Computed values

With r2SCAN+rVV10, we obtain for a gain peak (mostly the wag of CH2 bonded to two C) in the infrared difference spectrum (after less before, reacting groups only, field normal to the surface, 20 cm-1 line width) of the step O-H* + Ru(EtCp)(dmpd) → O-Ru(EtCp)* + Hdmpd (dmpd = 2,4-dimethylpentadienyl) on hydroxylated monoclinic HfO2(-111) with terminal and bridging OH densities of 2.3 and 2.3 nm⁻² respectively (computational cell 1.3 nm² in area) (remark: such values missed their lab check in r2SCAN+rVV10; the product may have lower forms) a band position (harmonic approximation) of 1337 1/cm. Calculations on the band of the symmetric Mo-Cl stretch of Cl bonded to Mo (one mode per cell) at the reacting site before the step O-MoCl4* + BEt3 → O-MoEtCl3* + BEt2Cl (earlier: MoCl5 binds at O-H and loses Cl as HCl) on α-cristobalite SiO2(101) with 4.9 single silanols per nm² (1.6 nm² cell) with rev-vdW-DF2 (remark: not checked against measurements; less sure, as it couples to atoms that were held) yield an IR intensity per cell with the field normal to the surface of 15 km/mol.